HSE06 ΔSCF predicts that an O atom (bonded to 1 Al at 1.77 Å, 1 Zn at 1.94 Å and 1 In at 2.14 Å; 2.5 Å from the defect's centre; 1.8 Å into the amorphous InGa3Zn2O8 from the interface) at N on O's site with added H (charge 0; 1.0 Å into the amorphous InGa3Zn2O8 from the interface) in a stack of a-Al2O3 on a-InGa3Zn2O8 (remark: atoms' shifts narrowly missed their lab check; one small model of the interface) has an O 1s BE shift (reference: mean peak position inside the amorphous InGa3Zn2O8, defect absent) of -0.68 eV.
HSE06 ΔSCF on r2SCAN+rVV10 geometries gives an O atom (in HORu; bonded to H and Ru; accepting an H bond from O) of the adsorbed product of the step O-Ru(EtCp)* + H2O + H2O → O-Ru(OH)* + EtCpH + H2O (earlier: Ru(EtCp)(dmpd) binds at O-H and loses dmpd as Hdmpd; dmpd = 2,4-dimethylpentadienyl) on hydroxylated α-cristobalite SiO2(101) (single silanols, 4.9 OH/nm²) (coverage 0.61 per nm²) (remark: not checked against measurements; the product may have lower forms) a shift in O 1s core ionisation energy relative to oxygen attached to 2 H in H2O gas of -2.15 eV.
PBEsol ΔSCF on r2SCAN+rVV10 geometries predicts that an O atom (bonded to C and Hf, and to Al of the surface) of intact adsorbed Hf(OEt)4 on non-crystalline Al2O3 carrying 7.2 OH per nm² of surface (coverage 0.45 per nm²) (remark: not checked against measurements; one small patch, and a learned potential made the glass; the surface is metastable, as it has a lower form; a bond of the surface opens) has a core-level O 1s binding-energy shift (relative to O bonded to C and Hf in gaseous Hf(OEt)4, a mean over 4 such atoms) of -0.47 eV.
PBEsol ΔSCF on HSE06 geometries gives an O atom (bonded to 3 Al at 1.82 to 2.15 Å; 4.8 Å from the defect's centre; 6.5 Å into the amorphous Al2O3 from the interface) at an O vacancy (charge 0; 3.8 Å into the amorphous Al2O3 from the interface) in a stack of (001)Si/Al2O3 structure (remark: atoms' shifts narrowly missed their lab check; one small model of the interface; includes a wider rearrangement of the stack; not converged with the cell's size) an O 1s chemical shift relative to the same atom in the absence of the defect of 1.11 eV and an O 1s initial-state shift referenced to the same atom without the defect of 1.32 eV.
r2SCAN ΔSCF gives the Cu-Sc pair (Cu_i–Sc_Hf) in monoclinic hafnia (space group P2_1/c) (charge -2, atom: O with 1 Cu at 2.00 Å, 2 Hf at 2.11 to 2.12 Å, 1 Sc at 2.12 Å and 1 O at 2.55 Å, 2.0 Å from the defect) (remark: such values missed their lab check) a ΔEB(O 1s) relative to the same site in the perfect lattice of -0.82 eV, a ΔEB(O 1s) relative to the perfect-crystal O site average of -1.07 eV, an initial-state component of the oxygen 1s XPS chemical shift, referenced to the same crystallographic site in the defect-free host of -0.38 eV and a core-hole screening component of the oxygen 1s XPS chemical shift vs. the same crystallographic site in the defect-free crystal of -0.44 eV.
r2SCAN ΔSCF on HSE06 geometries predicts that an O atom (bonded to 2 Al at 1.71 to 1.72 Å with an angle of 167°; 3.3 Å from the defect's centre; 4.7 Å into the amorphous Al2O3 from the interface) at an O vacancy with added 2 H (charge +4; 2.0 Å into the amorphous Al2O3 from the interface) in a stack of amorphous Al2O3 on amorphous SiO2 (remark: atoms' shifts narrowly missed their lab check; one small model of the interface; includes a wider rearrangement of the stack; an unsure alignment; atoms move off their sites; the passivant doesn't stay bonded at the defect) has an O 1s BE shift (reference: mean peak position inside the amorphous Al2O3, defect absent) of 1.31 eV.
PBEsol ΔSCF on HSE06 geometries predicts that an O atom (bonded to 1 H at 1.01 Å, 1 Zn at 2.02 Å and 2 In at 2.12 to 2.41 Å; bonded to the added H; 6.6 Å into the amorphous In3GaZn2O8 from the other interface) at Sn on In's site with added H (charge +2; 7.1 Å into the amorphous In3GaZn2O8 from the interface) in a stack of amorphous Al2O3 on amorphous In3GaZn2O8 (remark: atoms' shifts narrowly missed their lab check; one small model of the interface) has an O 1s BE shift (reference: mean peak position inside the amorphous In3GaZn2O8, defect absent) of 1.72 eV, an initial-state contribution to the O 1s core-level shift relative to the mean line position inside defect-free amorphous In3GaZn2O8 of 1.19 eV and a ΔBE(O 1s), final-state component, w.r.t. avg. BE inside defect-free a-In3GaZn2O8 of 0.53 eV.
HSE06 ΔSCF predicts that an O atom (bonded to 3 Al at 1.79 to 1.89 Å; 7.6 Å from the defect's centre; 2.8 Å into the amorphous Al2O3 from the interface) at interstitial H (charge -1; 2.3 Å into the amorphous HfO2 from the interface) in a stack of a-HfO2 on a-Al2O3 (remark: atoms' shifts narrowly missed their lab check; one small model of the interface) has an O 1s BE shift (reference: mean peak position inside the amorphous Al2O3, defect absent) of -0.33 eV.
PBEsol ΔSCF on HSE06 geometries gives an O atom (bonded to 3 Al at 1.81 to 1.87 Å; 2.6 Å from the defect's centre; 1.5 Å into the amorphous Al2O3 from the interface) at an O vacancy with added F (charge +1; 1.0 Å into the amorphous InGaZn4O7 from the interface) in a stack of amorphous Al2O3 on amorphous InGaZn4O7 (remark: atoms' shifts narrowly missed their lab check; one small model of the interface; includes a wider rearrangement of the stack) an O 1s chemical shift relative to the same atom in the absence of the defect of 1.12 eV, an O 1s initial-state shift referenced to the same atom without the defect of 0.77 eV and an O 1s chemical shift due to final-state effects, relative to the same atom in the defect-free system of 0.35 eV.
r2SCAN ΔSCF gives an O atom (bonded to 2 Hf at 2.03 to 2.16 Å and 1 Zr at 2.05 Å; 2.9 Å from the defect's centre; 4.2 Å into the orthorhombic Hf0.5Zr0.5O2 from the electrode's outer plane that the polarization points away from) at Al on Zr's site (3.1 Å into the orthorhombic Hf0.5Zr0.5O2 from the electrode's outer plane that the polarization points away from) in a stack of TiN(111)/orthorhombic Hf0.5Zr0.5O2/TiN(111) stack with 5.6 additional O atoms per nm² (remark: atoms' shifts narrowly missed their lab check; one small model of the interface; the oxide has a head-to-head domain wall) an O 1s chemical shift relative to the same atom in the absence of the defect of -0.50 eV.
HSE06 ΔSCF predicts that an O atom (bonded to 2 Si at 1.61 to 1.62 Å with an angle of 155°; 4.1 Å from the defect's centre; 0.3 Å into the amorphous SiO2 from the interface) at a Si vacancy with added 3 H (charge 0; spin moment 1 μB; 3.3 Å into the Si from the interface) in a stack of SiO2 on Si(001) (model 3) (remark: atoms' shifts narrowly missed their lab check; one small model of the interface; the mean of any spin-split line) has an O 1s chemical shift relative to the same atom in the absence of the defect of 0.03 eV.
HSE06 ΔSCF on r2SCAN geometries predicts that an O atom (neighbours Ga at 1.88 Å (which has 4 O), Ga at 2.02 Å (5 O), In at 2.28 Å (6 O), In at 2.49 Å (6 O)) in amorphous phase of In-Ga-Zn-O with 3:2:1 cation stoichiometry (defect-free, quenched sample 3) (remark: not checked against measurements; a learned potential made the glass) has an O 1s binding energy relative to the average for oxygen in the defect-free film of 0.06 eV.
HSE06 ΔSCF on r2SCAN+rVV10 geometries predicts that a surface O atom (bonded to 4 La; 0.8 Å below the adsorbate-free surface's top heavy atom) beside intact adsorbed acetic acid on pristine hexagonal La2O3(0001) (coverage 0.83 per nm²) (remark: its lab check passed, but had no case like this; the substrate's O line converged slowly; at best metastable, as a reacted form is lower; a little less sure, as it converged slowly) has an O 1s core-level shift with respect to the substrate line of -0.08 eV.
PBEsol ΔSCF on r2SCAN geometries predicts that an added O atom (bonded to 3 W at 1.99 to 2.13 Å; 1.2 Å outside the electrode's outer plane) at interstitial O (1.2 Å outside the electrode's outer plane) in a stack of W(110)/a-SiO2/W(110) stack with 1.8 extra O atoms per nm² (remark: atoms' shifts narrowly missed their lab check; one small model of the interface; the stack has a lower, rebuilt form; the shift's zero is unsure by a few tenths of an eV) has an EB(O 1s) − ⟨EB⟩(O 1s in defect-free amorphous SiO2, 3–5.5 Å from the metal) of -1.93 eV, an initial-state contribution to the O 1s core-level shift relative to the average line 3 to 5.5 Å from the metal in defect-free amorphous SiO2 of 0.36 eV and an O 1s ΔBE, final-state part (ref. mean line 3–5.5 Å from the metal in defect-free a-SiO2) of -2.29 eV.
PBEsol ΔSCF on r2SCAN+rVV10 geometries gives an O atom (bonded to H and Si, and to Ru of the surface; donating an H bond to O) of intact adsorbed SiMe3(OH) on Ru(0001), with a quarter layer of O in hcp hollows (2×2) (coverage 0.99 per nm²) (remark: not checked against measurements) a core-level O 1s binding-energy shift (relative to O bonded to H and Si in gaseous SiMe3(OH), after adding the adsorbate-free surface's work function) of -0.52 eV.
PBEsol ΔSCF on HSE06 geometries gives an O atom (bonded to 2 Si at 1.65 to 1.66 Å with an angle of 140°; 2.6 Å from the defect's centre; 2.9 Å into the amorphous SiO2 from the Si/SiO2 interface at the channel's upper face) at an O vacancy (charge 0; 2.2 Å into the amorphous SiO2 from the Si/SiO2 interface at the channel's upper face) in a stack of ZrO2 on Si(001) with an interfacial SiO2 layer (remark: atoms' shifts narrowly missed their lab check; one small model of the interface) an O 1s chemical shift relative to the same atom in the absence of the defect of -0.38 eV, an O 1s initial-state shift referenced to the same atom without the defect of -0.08 eV and an O 1s chemical shift due to final-state effects, relative to the same atom in the defect-free system of -0.30 eV.
r2SCAN ΔSCF on HSE06 geometries gives an O atom (bonded to 3 Al at 1.70 to 1.87 Å; 2.5 Å from the defect's centre; 3.1 Å into the amorphous Al2O3 from the interface) at an O vacancy (charge 0; 3.5 Å into the amorphous Al2O3 from the interface) in a stack of (001)Ge/Al2O3 structure (remark: atoms' shifts narrowly missed their lab check; one small model of the interface) an O 1s chemical shift relative to the same atom in the absence of the defect of 0.40 eV.
HSE06 ΔSCF on r2SCAN geometries predicts that an O atom (neighbours Ga at 1.88 Å (which has 5 O), Ga at 2.01 Å (6 O), In at 2.17 Å (6 O), In at 2.34 Å (6 O); 2.69 Å from the defect) at an O vacancy (charge +2; the missing O was bonded to 1 In and 2 Ga; nearest metals Ga at 2.1 Å, In at 2.1 Å, Ga at 2.2 Å, Ga at 2.6 Å and Ga at 3.4 Å) in amorphous In-Ga oxide (In:Ga = 1:2) (remark: not checked against measurements; a learned potential made the glass; without the cell's charged background, about 0.2 eV higher per unit of positive charge) has an O 1s binding energy relative to the average for oxygen in the defect-free film of 0.27 eV.
r2SCAN ΔSCF on HSE06 geometries predicts that an O atom (bonded to 2 Si at 1.63 to 1.64 Å with an angle of 126°; 2.7 Å from the defect's centre; 1.1 Å into the amorphous SiO2 from the interface) at an O vacancy with added N (charge -1; 1.7 Å into the amorphous SiO2 from the interface) in a stack of a-SiO2 on a-InGaZnO4 (model 2) (remark: atoms' shifts narrowly missed their lab check; one small model of the interface) has an O 1s chemical shift relative to the same atom in the absence of the defect of -0.57 eV.
r2SCAN ΔSCF gives Sc on Ce's site next to a vacancy of O in ceria (CeO2) (space group Fm-3m) (charge +1, atom: O with 1 Sc at 2.25 Å and 3 Ce at 2.26 to 2.50 Å, 2.3 Å from the defect) (remark: such values missed their lab check) a change in oxygen 1s binding energy from its perfect-crystal value of -0.06 eV, an initial-state component of the oxygen 1s XPS chemical shift, referenced to the defect-free host of -0.09 eV and a final-state contribution to the O 1s core-level shift relative to the perfect crystal of 0.03 eV.
r2SCAN ΔSCF gives an O atom (neighbours Ga at 1.80 Å (which has 3 O), Ga at 1.83 Å (4 O), Ga at 2.17 Å (5 O); 2.6 Å from the defect) at an O vacancy holding two H (charge 0; as two H on metals; the missing O was bonded to 3 Ga; nearest metals Ga at 1.8 Å, Ga at 1.9 Å, Ga at 2.0 Å, Ga at 2.8 Å and Ga at 3.2 Å) in amorphous Ga2O3 (remark: not checked against measurements; a learned potential made the glass) an O 1s binding energy relative to the average for oxygen in the defect-free film of -0.23 eV.
PBEsol ΔSCF on HSE06 geometries gives an O atom (bonded to 2 Al at 1.76 Å and 1 In at 2.15 Å; 4.3 Å from the defect's centre; 1.3 Å into the amorphous Al2O3 from the interface) at an In dangling bond (backed by two P and one O) (charge 0; spin moment 1 μB; 0.4 Å into the InP from the interface) in a stack of Al2O3/InP(001) stack (In-terminated substrate) (remark: atoms' shifts narrowly missed their lab check; one small model of the interface; the mean of any spin-split line) an O 1s BE shift (reference: mean peak position inside the amorphous Al2O3, defect absent) of -0.28 eV.
PBEsol ΔSCF on r2SCAN geometries gives Cl on O's site next to a vacancy of Zr in monoclinic ZrO2 (space group P21/c) (charge -1, on the O site with 3 Zr at 2.05 to 2.16 Å, atom: O with 1 Cl at 1.67 Å and 2 Zr at 2.17 to 2.36 Å, 1.7 Å from the defect) (remark: such values missed their lab check) a ΔEB(O 1s) relative to the same site in the perfect lattice of 1.85 eV and a ΔEB(O 1s) relative to the perfect-crystal O site average of 1.62 eV.
r2SCAN ΔSCF on HSE06+D3(BJ) geometries predicts that an O atom (bonded to 4 Hf at 2.09 to 2.69 Å; 2.7 Å from the defect's centre; 3.4 Å into the amorphous HfO2 from the interface) at an O dangling bond (backed by one Hf) (charge -1; 2.0 Å into the amorphous HfO2 from the interface) in a stack of a-HfO2 on monolayer WS2 (remark: atoms' shifts narrowly missed their lab check; one small model of the interface) has an O 1s chemical shift relative to the same atom in the absence of the defect of -0.24 eV.
r2SCAN ΔSCF on r2SCAN+rVV10 geometries gives an O atom (in ClMoO2; bonded to Mo) of reacted MoO2Cl2 (split into ClMoO2 (on O and Y) and Cl (on Y)) on hydroxylated cubic bixbyite Y2O3(111) (3.1 bridging OH/nm²) (coverage 0.52 per nm²) (remark: not checked against measurements; other products may be lower) an O 1s XPS chemical shift referenced to the O atom bonded to Mo in the free MoO2Cl2 molecule of -3.71 eV, an initial-state term of ΔEB(O 1s) relative to O attached to Mo in MoO2Cl2 gas of -2.25 eV and a final-state contribution to the O 1s core-level shift relative to O bonded to Mo in gas-phase MoO2Cl2 of -1.46 eV.
LAK ΔSCF on r2SCAN geometries gives an O atom (neighbours Zn at 1.91 Å (which has 4 O), Zn at 1.97 Å (4 O), In at 2.20 Å (4 O), In at 2.33 Å (4 O); 2.63 Å from the defect) at an O vacancy with one H 2.5 Å away (charge -1; as H on metal; the missing O was bonded to 3 In and 1 Zn; the metals nearest to the vacant site are In at 1.6 Å, In at 1.8 Å, Zn at 2.7 Å, In at 2.7 Å and In at 3.3 Å) in amorphous phase of In-Ga-Zn-O with 5:1:3 cation stoichiometry (remark: not checked against measurements; a learned potential made the glass; metals trap two of the electrons, and in HSE06 such forms are almost never as stable as charge +1; without the cell's charged background, about 0.2 eV higher per unit of positive charge) an O 1s binding energy relative to the average for oxygen in the defect-free film of -0.58 eV.
r2SCAN ΔSCF gives an O atom (neighbours Zn at 1.90 Å (which has 4 O), Zn at 1.91 Å (5 O), In at 2.01 Å (4 O); 1.8 Å from the defect) at an O vacancy with one H 4.0 Å away (charge -1; as H on metal; the missing O was bonded to 2 In and 2 Zn; the metals nearest to the vacant site are Ga at 1.6 Å, In at 1.6 Å, Zn at 2.1 Å, Ga at 3.2 Å and Zn at 3.4 Å) in amorphous In-Ga-Zn oxide (In:Ga:Zn = 3:1:1) (remark: not checked against measurements; a learned potential made the glass; it may ionize in a larger cell; metals trap two of the electrons, and in HSE06 such forms are almost never as stable as charge +1; without the cell's charged background, about 0.2 eV higher per unit of positive charge) an O 1s binding energy relative to the average for oxygen in the defect-free film of -1.32 eV.
HSE06 ΔSCF on r2SCAN geometries predicts that an O atom (neighbours Ga at 1.82 Å (which has 4 O), Ga at 1.86 Å (4 O), Zn at 1.96 Å (4 O); 3.9 Å from the defect) at an O vacancy with one H 2.3 Å away (charge -1; as H on metal; the missing O was bonded to 2 Ga and 1 Zn; the metals nearest to the vacant site are Zn at 1.2 Å, Ga at 1.7 Å, Ga at 2.5 Å, Ga at 3.0 Å and Ga at 3.1 Å) in amorphous gallium-zinc oxide (2:1 Ga:Zn) (remark: not checked against measurements; a learned potential made the glass; metals trap two of the electrons; without the cell's charged background, about 0.2 eV higher per unit of positive charge) has an O 1s binding energy relative to the average for oxygen in the defect-free film of -0.41 eV.
r2SCAN ΔSCF on HSE06 geometries predicts that an O atom (bonded to 4 Hf at 2.16 to 2.30 Å; 3.1 Å from the defect's centre; 5.2 Å into the monoclinic HfO2 from the interface) at interstitial H (charge +1; 5.6 Å into the monoclinic HfO2 from the interface) in a stack of interface model of monoclinic HfO2(001) on a-SiO2 (remark: atoms' shifts narrowly missed their lab check; one small model of the interface) has an O 1s chemical shift relative to the same atom in the absence of the defect of 0.31 eV.
HSE06 ΔSCF on r2SCAN geometries predicts that an O atom (neighbours Ga at 1.80 Å (which has 4 O), Ga at 2.00 Å (5 O), In at 2.15 Å (6 O); 3.67 Å from the defect) at an O vacancy holding one H (charge -1; as H on metal; the missing O was bonded to 1 In, 2 Ga and 1 Zn; nearest metals Ga at 1.7 Å, Zn at 2.1 Å, In at 2.3 Å, Ga at 2.6 Å and Ga at 3.4 Å) in amorphous In-Ga-Zn oxide (In:Ga:Zn = 1:4:1) (remark: not checked against measurements; a learned potential made the glass; metals trap two of the electrons, and in HSE06 such forms are almost never as stable as charge +1; includes a lasting rearrangement of the glass; without the cell's charged background, about 0.2 eV higher per unit of positive charge) has an O 1s binding energy relative to the average for oxygen in the defect-free film of -0.48 eV.
r2SCAN ΔSCF predicts that an O atom (neighbours Ga at 1.90 Å (which has 4 O), In at 2.10 Å (5 O), In at 2.21 Å (5 O)) in amorphous indium-gallium oxide (2:1 In:Ga) (defect-free, quenched sample 3) (remark: not checked against measurements; a learned potential made the glass) has an O 1s binding energy relative to the average for oxygen in the defect-free film of -0.12 eV.
HSE06 ΔSCF on r2SCAN geometries gives an O atom (neighbours Ga at 1.91 Å (which has 4 O), Ga at 1.95 Å (4 O), Ga at 2.05 Å (5 O), Ga at 2.23 Å (5 O); 2.84 Å from the defect) at an O vacancy with one H 2.1 Å away (charge -1; as H on metal; the missing O was bonded to 3 Ga; the metals nearest to the vacant site are Ga at 1.7 Å, In at 1.7 Å, Ga at 2.7 Å, Ga at 3.3 Å and Ga at 3.4 Å) in amorphous In-Ga oxide (In:Ga = 1:1) (remark: not checked against measurements; a learned potential made the glass; metals trap two of the electrons, and in HSE06 such forms are almost never as stable as charge +1; includes a lasting rearrangement of the glass; without the cell's charged background, about 0.2 eV higher per unit of positive charge) an O 1s binding energy relative to the average for oxygen in the defect-free film of 1.27 eV.